## wurtzite GaN (space group P63mc), Cd on Ga's site next to S on N's site, charge +1, spin 1/2, about C1 symmetry
PBEsol on HSE06 geometries results
N↑ − N↓ summed over all Cd atoms: 0.03 electrons
N↑ − N↓ summed over all Ga atoms: 0.01 electrons
N↑ − N↓ summed over all N atoms: 0.95 electrons
N↑ − N↓ summed over all S atoms: 0.01 electrons

## clean InAs(110), etch step SF4(g) → 2 F (each on 1 In) + SF2 (on 1 As) (SF4 breaking its S-F bond), in-plane supercell area: 1.57 nm2
HSE06-D3(BJ)//r²SCAN+rVV10 results
remark: not checked against measurements; the saddle may be that of another motion
activation barrier from the start of the path: 0.19 eV
relative energy of the transition state, with the separated reactants as zero: -0.41 eV
reverse activation barrier, Ea,rev: 0.77 eV

## bare (0001)-oriented Co, band of the symmetric Co-N stretch of NH bonded to C and two Co (mixed with the motion of the slab's own bonds; one mode per cell) at the reacting site after the step aniline → NHPh* + H* (aniline dissociates at a bond to H), slab model with a cell area of 0.8 nm²
DFT-PBEsol results
remark: not checked against measurements; the product may have lower forms
surface-normal component of the infrared intensity per cell: 0.2 km/mol

## diamond-cubic Ge (space group Fd-3m), S on Ge's site next to interstitial F, net spin 1 μB at charge 0 and 0 μB at charge -1
hybrid DFT (HSE06) results
remark: one charge is never the lowest (negative U); it has rearranged away from the named sites; such energies were too low in their lab check
vertical electron photoionization energy of the defect in charge state -1: 0.68 eV
vertical emission energy for recombination of a valence band hole with the defect in charge state -1: 0.12 eV

## amorphous GaZnO_x (Ga/Zn = 1/1), O atom (bonded to 1 Ga and 3 Zn; 2.75 Å from the defect) at an O vacancy (charge +2; the missing O was bonded to 2 Ga and 1 Zn; nearest metals Zn at 1.6 Å, Ga at 2.2 Å, Ga at 2.6 Å, Zn at 3.2 Å and Ga at 3.3 Å)
HSE06 on r²SCAN geometries results
remark: such values missed their lab check; a learned potential made the glass; includes a lasting rearrangement of the glass
C_Q(¹⁷O): 1.46 MHz

## initially clean β-Si₃N₄(10-10) surface after adsorption of 6.8 HBr molecules per nm², in-plane supercell area: 1.32 nm2
r²SCAN+rVV10 results
remark: a rebuilt layer, which a real surface needn't reach
mean Bader charge before modification of surface N bonded to 1 H of the added atoms: -2.32 e
post-modification mean Bader charge of surface N bound to 1 added H: -2.03 e
mean N–Si back-bond length before modification, for back bonds that stay intact, surface N bonded to 1 of the added H: 1.663 angstrom
average length of the unbroken N–Si back bonds after surface modification, for surface N atoms with 1 added H attached: 1.704 angstrom

## one rhenium atom on an unsupported GaS monolayer with one sulfur vacancy on the upper side
HSE06+rVV10 on r²SCAN+rVV10 geometries results
remark: the same calculation in r2SCAN+rVV10 missed its lab check; the top is a crossing of two electronic states; the highest hop lies on one face, not in the crossing
energy at the penetration transition state, referenced to the free atom: -0.28 eV
transition-state energy for passing through the sheet, relative to an adatom on the pristine sheet: -0.20 eV

## rutile (TiO₂), Os at the Ti position (Os_Ti), charge 0, spin 1, about D2h symmetry, nucleus: Ti with 6 O at 1.91 to 2.00 Å, 3.59 Å from the atom with the most spin, mean of 4 alike
DD-PBE0 on HSE06 geometries results
spin density integrated over the atom's Voronoi cell: 0.022 electrons

## single interstitial Co atom in a-ZnSnO₃, q = +3, midgap Fermi level, mean over the most stable site in each supercell
PBEsol on r²SCAN geometries results
remark: not checked against measurements; a learned potential made the glass
solution energy referenced to bulk Co: -1.50 eV
E_sol vs. isolated Co atom: -7.32 eV

## monoclinic ZrO₂, C at the O position (C_O), at the O site with 3 Zr neighbors (average distance 2.09 Å), spin moment 1 μB in the +5 charge state and 0 μB in the +4 charge state, with the +5 charge state in a metastable structure
DFT (r2SCAN) results
remark: it has rearranged away from the named sites; one charge is never the lowest (negative U)
ΔQ (+5/+4): 4.39 amu^½ Å
maximum displacement of any atom between the q = +5 and q = +4 geometries: 0.60 angstrom

## aqueous-phase oxidation of the Si-Si bond of SiF₃-SiF₃ (Si cluster model) by H₂O₂, stepwise oxidation mechanism, 3 additional explicit waters, etchant concentration 1 mol/L
LC-ωPBE-D3(BJ)/SMD//B3LYP-D4 results
remark: this method missed its lab check; in ωB97M-V/SMD it lies below a neighboring minimum, so is no barrier from that side
ΔG_TS1 relative to the sum of the isolated reactants (Si–O bond making, T = 25 °C): 9.4 kJ mol⁻¹
Gibbs energy of the second transition state relative to the separated reactants (25 °C): 10.3 kJ/mol
Gibbs energy of TS4 with respect to the separated reactants at 25 °C, step with Si-O bond formation and H transfer: -10.7 kJ mol⁻¹

## O-precovered W(110) (θ_O = 0.5 ML, 2×1, threefold hollows) after Cl adsorption to a coverage of 3.5 nm⁻², removal of one surface atom as W(g), in-plane supercell area: 1.13 nm2
RPBE//r²SCAN+rVV10 results
remark: not checked against measurements; an upper bound
energy of removal at the most favourable site found, using surface ligands where any are needed: 8.51 eV

## adsorbed IrCl(CO)₃ on Ir(111) with preadsorbed Zn at 15.5 atoms/nm², periodic surface cell of 1.03 square nanometres
rev-vdW-DF2 results
remark: it may split as it lands
net QTAIM charge on the adsorbate: -0.55 e
Δφ on adsorption: 0.07 eV
highest adsorbate normal-mode frequency (harmonic approximation): 2033 cm^-1

## AlH(CH3)2 adsorbed on Al/Sc-terminated Al3Sc(111) precovered with 8.6 CH3 per nm², 1.16 nm² cell
RPBE//rev-vdW-DF2 results
remark: the same calculation in rev-vdW-DF2 missed its lab check on clean surfaces; an adsorbed state may be short-lived; it binds differently on the clean surface
ΔE_ads relative to the clean surface (positive = weaker adsorption): 0.92 eV

## first-order saddle point on the gas-phase protolysis pathway from TaI₅ + CH₃CH₂OH to Ta(CH₃CH₂O)I₄ + HI, on the singlet potential energy surface
ωB97X-D3(BJ) results
length of the forming H–I bond: 1.74 angstrom
MBO of the forming H–I bond: 0.71

## gas-phase reaction ZrClI₃ + HI → ZrI₄ + HCl
transition-state theory with Eckart tunneling on PW6B95-D3(BJ)//ωB97X-D3(BJ) results
remark: the same calculation in ωB97M-V missed its lab check on rates
log₁₀ of the rate coefficient in cm³ molecule⁻¹ s⁻¹ at 100 °C in the high-pressure limit: -18.1
log₁₀ of the rate coefficient in cm³ molecule⁻¹ s⁻¹ at 200 °C in the high-pressure limit: -17.1
log₁₀ of the rate coefficient in cm³ molecule⁻¹ s⁻¹ at 300 °C in the high-pressure limit: -16.4
log₁₀ of the rate coefficient in cm³ molecule⁻¹ s⁻¹ at 400 °C in the high-pressure limit: -15.9

## a-InGaZnO₄ with 6.9 surface OH sites per nm², loss peak (mostly the O-H stretch of hydrogen-bonded OH bonded to Ga and In) in the infrared difference spectrum (after less before, reacting groups only, field normal to the surface, 20 cm-1 line width) of the step O-ZrCl3* + H2O → O-ZrCl2(OH)* + HCl (earlier: ZrCl4 binds at O-H and loses Cl as HCl), slab model with a cell area of 1.2 nm²
r²SCAN+rVV10 results
remark: not checked against measurements; one small patch, and a learned potential made the glass; other bonds also changed, which the equation doesn't show; the product may have lower forms
decrease in IR intensity per cell (single-line equivalent, matched by peak height): 13 km/mol

## polar orthorhombic (Pca21) ZrO2 with Tb on 6.25% of the cation sites and compensating vacancies on 1.56% of the O sites, stress-free, one quasi-random Zr30Tb2O63 cell, lowest unconstrained path found for polarization reversal in 32 formula units
DFT-PBEsol results
remark: not checked against measurements
ferroelectric switching barrier: 17.0 meV per formula unit

## α-cristobalite SiO₂(101) surface with 2.4 OSi(CH3)3 and 2.4 OH groups per nm², F atom (bonded to Ta; accepting an H bond from O; one of 4 alike) of intact adsorbed TaF5, adsorbate coverage of 0.61 per nm²
PBEsol ΔSCF on r²SCAN+rVV10 geometries results
remark: its lab check passed, but had no case like this; one of several forms of this termination
F 1s core ionization energy (relative to the vacuum level of the surface with no adsorbate, calibrated using one experimental peak): 690.57 eV

## F at a subsurface interstitial site of the Al/Co-terminated CoAl(110) surface, least strongly bound atom of the F adlayer (10.3 nm⁻², 7 per cell), lowest-energy site at a depth of 2.15 to 4.3 Å, other adatoms remaining on the surface
r²SCAN+rVV10 on rescaled rev-vdW-DF2 geometries results
remark: the same calculation in rev-vdW-DF2 missed its lab check on pure metals; the slab may have a lower magnetic state; reference state: magnetic, but relaxed without spin; reference state: metastable, as a structure with another adatom moved lies lower
energy difference ΔE with respect to F at the surface adsorption site: 4.41 eV

## polar orthorhombic (Pca21) HfO2 with Ba on 3.12% of the cation sites and Mo on 3.12% of the cation sites, stress-free, one quasi-random Hf30BaMoO64 cell, single domain, axis 1 the long one and 3 along the polarization as counted from fluorite
DFT-PBEsol results
remark: not checked against measurements; uncertain, as one strain is very soft
d31 piezoelectric coefficient: -6.5 pm/V
d32 piezoelectric coefficient: -1.2 pm/V
d15 piezoelectric coefficient: -3.5 pm/V
d24 piezoelectric coefficient: 9.4 pm/V

## In adatom on freestanding monolayer 1T-PtS₂
hybrid DFT (HSE06) results
remark: such sites, shapes and spins missed their lab check
In atom height h relative to the outer atomic plane of the sheet at charge 0: 2.29 angstrom
Bader charge of the In atom in charge state 0: 0.70 e
spin magnetic moment per supercell, charge state -1: 0.0 μB
shortest In–S interatomic distance at charge -1: 2.72 angstrom
In atom height h relative to the outer atomic plane of the sheet at charge -1: 2.27 angstrom
Bader charge of the In atom in charge state -1: 0.60 e

## OsSi (space group Pm-3m), unsupported 0.44-nm-thick nanosheet with (100) faces, made, 3 atomic layers thick, Si-terminated top and bottom, current in the [010] direction at 300 K
PBEsol + non-self-consistent spin-orbit coupling on rescaled r²SCAN geometries results
remark: not checked against measurements
ballistic conductance per unit width G/W: 4.32 G₀/nm
conductance per unit cross-section in the ballistic limit: 0.760 ×10¹⁵ S/m²
ratio of ballistic conductance per cross-sectional area to that of the bulk: 2.14
CRTA conductivity divided by the bulk value at identical τ: 1.37

## reaction Ni(tmeda)Cl2* → Ni(CH3N(CH2)CH2CH2N(CH3)CH3)Cl2* + H* on Ni/Si-terminated NiSi(111) precovered with 2.6 H per nm², 1.54 nm² cell, tmeda: tetramethylethylenediamine
harmonic transition-state theory on optB88-vdW//rev-vdW-DF2 results
remark: the same calculation in rev-vdW-DF2 missed its lab check on clean surfaces' barriers; an adsorbed state may be short-lived; only an estimate, as no saddle converged; may be too fast, as any rise to the separated fragments isn't counted
200 °C forward rate constant, log10(k/s⁻¹): -10.8
300 °C forward rate constant, log10(k/s⁻¹): -6.5
400 °C forward rate constant, log10(k/s⁻¹): -3.5